We ran GGA-PBEsol on a (100) slab of LiBa4CaSi8B4O28 (Fmm2, #42) and found that its work function Φ is 6.54 eV.
We ran r²SCAN on the (201) surface of TiTaC (C2/m) and found that its work function Φ is 3.66 eV.
We ran r²SCAN on the (211) surface of Zr2ZnGa2 (P4/mbm) and found that its work function Φ is 4.17 eV.
When the (110) surface of Sc4HfN5 (I4/mmm) is calculated with r²SCAN, the work function Φ is 2.29 eV.
We ran r²SCAN on a (201) slab of Nb2VC2 (C2/m, #12) and found that its work function Φ is 3.41 eV.
We ran r²SCAN on the (110) surface of LuAu2 (I4/mmm) and found that its work function Φ is 4.05 eV.
When a (102) slab of CoSbSe (P2/m, #10) is calculated with r²SCAN, the work function Φ is 4.88 eV.
When the (010) surface of MgNi2O3(O2) (Cmcm) is calculated with r²SCAN, the work function Φ is 4.76 eV.
When the (0001) surface of Hf2Rh3Cd (P-3m1) is calculated with r²SCAN, the work function Φ is 4.28 eV.
When a (100) slab of Zr5C4 (P-1, #2) is calculated with r²SCAN, the work function Φ is 3.33 eV.
We ran r²SCAN on a (111) slab of TmNiGe3 (Cmmm, #65) (spin polarisation off) and found that its work function Φ is 4.11 eV.
We ran r²SCAN on a (011) slab of ScPd2Sn2 (Pmmn, #59) and found that its work function Φ is 3.48 eV.
We ran r2SCAN+rVV10 on a (101) slab of ordered Ta1.75Nb0.25W (Immm, #71) and found that its work function Φ is 4.10 eV.
When the (110) surface of Zr7Pd3 (P4/mmm) is calculated with r²SCAN, the work function Φ is 3.78 eV.
When a (102) slab of BaPd2Zn2 (I4/mmm, #139) is calculated with r²SCAN, the work function Φ is 2.83 eV.
When a (11-1) slab of RhBiSb (P21/c, #14) is calculated with r²SCAN, the work function Φ is 4.19 eV.